- acid hydrolysis of the Si–N bond in the SiBN cluster model Si(OH)₃-NHBH₂ by aqueous H₃O⁺, associative pathway, 3 additional explicit waters, etchant concentration 1 mol/L: LC-ωPBE-D3(BJ)/SMD//B3LYP-D4 (remark: this method missed its lab check; the change with temperature is unreliable; probably too high, as the hydronium must stay beside the bond; ωB97M-V's Si-N barriers are far below those from measured etch rates) per-bond log10 TST rate (rate in s⁻¹) for 1 M etchant at T = 80 °C -2.6, per-bond log10 TST rate (rate in s⁻¹) for 1 M etchant at T = 160 °C -1.3
- aqueous oxidation of the Si-Si bond of SiF-Si at a corner of a ten-atom cage cut from silicon and capped with H, as on a (111) face (a cluster model of silicon) by H2O2, microsolvated by 3 additional H2O, c(etchant) = 1 mol/L, oxidation in multiple steps: LC-ωPBE-D3(BJ)/SMD//B3LYP-D4 (remark: this method missed its lab check; the change with temperature is unreliable) per-bond log10 TST rate (rate in s⁻¹) for 1 M etchant at T = 80 °C -4.4
- hydrolytic cleavage of the silicon–oxygen bond of the SiO₂ model compound Si(OSiH₃)₃-OSiH₃ by H2O in an aqueous medium, associative pathway in pure water, 3 extra explicit H2O: PBE0-D3(BJ)/SMD//B3LYP-D4 (remark: this method missed its lab check; the change with temperature is unreliable) lg(k/s⁻¹) per bond from Eyring theory in pure H2O at 80 °C -1.8, lg(k/s⁻¹) per bond from Eyring theory in pure H2O at 160 °C -1.1
- aqueous reaction of HF₂⁻ and NH₄⁺ with Si(NH₂)₃-N(SiH₃)₂ (a model cluster for Si3N4) that breaks the Si–N bond, 3 extra explicit H2O, [preassociated etchant] = 1 M, associative mechanism: ωB97M-V/C-PCM//B3LYP-D4 (remark: this method missed its lab check; the change with temperature is unreliable; probably overstates the barrier, as another protonated group would leave first; a lower path may exist; ωB97M-V's Si-N barriers are far below those from measured etch rates) log10 of the Eyring rate constant per bond (s⁻¹) at 80 °C and 1 M preassociated etchant -2.5
- Si–N bond rupture upon HF attack on the silicon nitride model compound Si(NH₂)₃-NHSiH₃ in aqueous media, associative pathway, 3 additional explicit waters, etchant concentration 1 mol/L: r²SCAN-D4/SMD//B3LYP-D4 (remark: this method missed its lab check; the change with temperature is unreliable; probably overstates the barrier, as another protonated group would leave first; ωB97M-V's Si-N barriers are far below those from measured etch rates) per-bond log10 TST rate (rate in s⁻¹) for 1 M etchant at T = 80 °C 5.0
- the aqueous cleavage of the In-N bond of In(OH)F(H2O)-NHIn(OH)2(H2O) (a cluster model of InN) by F⁻, 3 further explicit waters, etchant at 1 mol/L, a path on which the metal first binds the new group: ωB97M-V/C-PCM//B3LYP-D4 (remark: this method missed its lab check; the change with temperature is unreliable; the metal has fewer neighbors than in many solids, so may react far more easily than its film; the metal may hold too few waters; ωB97M-V's barriers on metals are below measured ones; forms with a further bridge, which can be much lower, were left out) per-bond log10 TST rate (rate in s⁻¹) for 1 M etchant at T = 80 °C 2.5
- the aqueous cleavage of the Si-C bond of Si(OH)3-CH3 (a cluster model of a low-k organosilicate) by F⁻ with NH4⁺, 3 further explicit waters, etchant at 1 mol/L, its parts already together, associative path: ωB97M-V/C-PCM//B3LYP-D4 (remark: this method missed its lab check; the change with temperature is unreliable) log10 of the Eyring rate constant per bond (s⁻¹) at 80 °C and 1 M preassociated etchant -12.7
- splitting of the germanium–oxygen bond of Ge(OH)₃-OSiH₃, a cluster mimicking the oxide formed from SiGe, by a water molecule in aqueous solution, associative pathway in pure water, 3 extra explicit H2O: PBE0-D3(BJ)/SMD//B3LYP-D4 (remark: this method missed its lab check; the change with temperature is unreliable) lg(k/s⁻¹) per bond from Eyring theory in pure H2O at 80 °C 4.3, lg(k/s⁻¹) per bond from Eyring theory in pure H2O at 160 °C 3.9
- hydrolytic cleavage of the silicon–carbon bond of the SiCN model compound Si(NH₂)₃-CH₂SiH₃ by H2O in an aqueous medium, associative pathway in pure water, 3 extra explicit H2O: ωB97M-V/C-PCM//B3LYP-D4 (remark: this method missed its lab check; the change with temperature is unreliable; probably overstates the barrier, as another protonated group would leave first) lg(k/s⁻¹) per bond from Eyring theory in pure H2O at 80 °C -6.2, lg(k/s⁻¹) per bond from Eyring theory in pure H2O at 160 °C -3.9
- the aqueous cleavage of the Ga-O bond of Ga(OH)F(H2O)-OGa(OH)2(H2O) (a cluster model of Ga2O3) by HF, 3 further explicit waters, etchant at 1 mol/L, a path on which the metal first binds the new group: r²SCAN-D4/SMD//B3LYP-D4 (remark: this method missed its lab check; the change with temperature is unreliable; the metal has fewer neighbors than in many solids, so may react far more easily than its film; the metal may hold too few waters; ωB97M-V's barriers on metals are below measured ones; forms with a further bridge, which can be much lower, were left out) per-bond log10 TST rate (rate in s⁻¹) for 1 M etchant at T = 80 °C 7.5
- Si–O bond-breaking reaction with two HF in aqueous etching of SiO₂, modeled by the Si(OSiH₃)₂F-OSiH₃ cluster, 3 extra explicit H2O, [preassociated etchant] = 1 M, associative mechanism: ωB97M-V/C-PCM//B3LYP-D4 (remark: this method missed its lab check; the change with temperature is unreliable) log10 of the Eyring rate constant per bond (s⁻¹) at 80 °C and 1 M preassociated etchant 0.0
- aqueous cleavage of the Si-O bond of Si(OH)-O at a corner of the prism Si6O9, on the edge between its two triangles, whose other corners bear H (a cluster model of SiO2) by HF2⁻, associative pathway, 3 additional explicit waters, etchant concentration 1 mol/L: ωB97M-V/C-PCM//B3LYP-D4 (remark: this method missed its lab check; the change with temperature is unreliable) per-bond log10 TST rate (rate in s⁻¹) for 1 M etchant at T = 80 °C 2.1
- breaking of the In–O bond in the In₂O₃ model compound In(OH)₂(H₂O)-OIn(OH)₂(H₂O) by the HO₂⁻ ion (its O–O bond remaining unbroken) under aqueous conditions, 3 extra explicit H2O, [etchant] = 1 M, incoming ligand coordinates to the metal first: ωB97M-V/C-PCM//B3LYP-D4 (remark: this method missed its lab check; the change with temperature is unreliable; the metal has fewer neighbors than in many solids, so may react far more easily than its film; the metal may hold too few waters; ωB97M-V's barriers on metals are below measured ones; forms with a further bridge, which can be much lower, were left out) per-bond log10 TST rate (rate in s⁻¹) for 1 M etchant at T = 80 °C 5.9
- the aqueous cleavage of the Ga-O bond of Ga(OH)2(H2O)-OZn(OH)(H2O)2 (a cluster model of an oxide of In, Ga, Zn or Sn, such as IGZO or ITO) by HF, 3 further explicit waters, etchant at 1 mol/L, a path on which the metal first binds the new group: ωB97M-V/C-PCM//B3LYP-D4 (remark: this method missed its lab check; the change with temperature is unreliable; the metal has fewer neighbors than in many solids, so may react far more easily than its film; the metal may hold too few waters; ωB97M-V's barriers on metals are below measured ones; forms with a further bridge, which can be much lower, were left out) per-bond log10 TST rate (rate in s⁻¹) for 1 M etchant at T = 80 °C 9.1
- aqueous cleavage of the Si-C bond of SiF-CH2 at a corner of the cage Si4(CH2)6, whose other corners bear H (a cluster model of SiC) by HF, associative pathway, 3 additional explicit waters, etchant concentration 1 mol/L: r²SCAN-D4/SMD//B3LYP-D4 (remark: this method missed its lab check; the change with temperature is unreliable) per-bond log10 TST rate (rate in s⁻¹) for 1 M etchant at T = 80 °C -12.4
- aqueous-phase reaction of HF₂⁻ with SiH₂(OH)-SiF₃ (Si cluster model) that breaks the Si-Si bond, associative pathway, 3 additional explicit waters, etchant concentration 1 mol/L: ωB97M-V/C-PCM//B3LYP-D4 (remark: this method missed its lab check; the change with temperature is unreliable) per-bond log10 TST rate (rate in s⁻¹) for 1 M etchant at T = 80 °C 8.3
- the aqueous cleavage of the Si-O bond of SiF3-OSiH3 (a cluster model of SiO2) by HF with acetic acid, 3 further explicit waters, etchant at 1 mol/L, its parts already together, associative path: PBE0-D3(BJ)/SMD//B3LYP-D4 (remark: this method missed its lab check; the change with temperature is unreliable) log10 of the Eyring rate constant per bond (s⁻¹) at 80 °C and 1 M preassociated etchant 6.7
- aqueous cleavage of the Si-Cl bond of Si(OSiH3)3-Cl (a cluster model of SiO2 with leftover Cl) by water, +3 explicit H2O, pure H2O, direct, no adduct: PBE0-D3(BJ)/SMD//B3LYP-D4 (remark: this method missed its lab check; the change with temperature is unreliable) lg(k/s⁻¹) per bond from Eyring theory in pure H2O at 80 °C 3.5, lg(k/s⁻¹) per bond from Eyring theory in pure H2O at 160 °C 3.7
- Si–Ge bond oxidation in SiF₃-GeH₃ (SiGe model cluster) by aqueous HO₂⁻, microsolvated by 3 additional H2O, c(etchant) = 1 mol/L, oxidation in multiple steps: r²SCAN-D4/SMD//B3LYP-D4 (remark: this method missed its lab check; the change with temperature is unreliable; ωB97M-V's barriers for Ge and SiGe are far above those from measured etch rates) per-bond log10 TST rate (rate in s⁻¹) for 1 M etchant at T = 80 °C 8.9
- Hf–O bond cleavage in Hf(OH)₂F-OHf(OH)₃ (a cluster model of HfO₂) by H₂O₂ in aqueous solution with the reagent's O–O bond left intact, 3 extra explicit H2O, [etchant] = 1 M, incoming ligand coordinates to the metal first: PBE0-D3(BJ)/SMD//B3LYP-D4 (remark: this method missed its lab check; the change with temperature is unreliable; the metal has fewer neighbors than in many solids, so may react far more easily than its film; the metal may hold too few waters; ωB97M-V's barriers on metals are below measured ones; forms with a further bridge, which can be much lower, were left out) per-bond log10 TST rate (rate in s⁻¹) for 1 M etchant at T = 80 °C 5.6
- aqueous cleavage of the Si-Si bond of SiH-Si across the dimer of a nine-atom cage cut from Si(100) and capped with H (a cluster model of silicon) by HF, direct reaction in 1 M etchant without forming an adduct, 3 extra explicit solvent waters: ωB97M-V/C-PCM//B3LYP-D4 (remark: this method missed its lab check; the change with temperature is unreliable; rough, as its top isn't a saddle) per-bond log10 TST rate (rate in s⁻¹) for 1 M etchant at T = 80 °C -4.8
- the aqueous cleavage of the Si-O bond of Si(OH)2F-OSi(OH)3 (a cluster model of SiO2) by H2F3⁻, 3 further explicit waters, etchant at 1 mol/L, associative path: r²SCAN-D4/SMD//B3LYP-D4 (remark: this method missed its lab check; the change with temperature is unreliable) per-bond log10 TST rate (rate in s⁻¹) for 1 M etchant at T = 80 °C 8.5
- Si–O bond cleavage in Si(OH)₃-OSiH₃ (a cluster model of SiO₂) by H₂F₃⁻ in aqueous solution, associative pathway, 3 additional explicit waters, etchant concentration 1 mol/L: PBE0-D3(BJ)/SMD//B3LYP-D4 (remark: this method missed its lab check; the change with temperature is unreliable) per-bond log10 TST rate (rate in s⁻¹) for 1 M etchant at T = 80 °C 3.3
- aqueous-phase oxidation by peroxyacetic acid of the Si-Si bond in silicon modeled as a SiH₂(OH)-SiH₂F cluster, microsolvated by 3 additional H2O, c(etchant) = 1 mol/L, oxidation in multiple steps: ωB97M-V/C-PCM//B3LYP-D4 (remark: this method missed its lab check; the change with temperature is unreliable) per-bond log10 TST rate (rate in s⁻¹) for 1 M etchant at T = 80 °C 0.1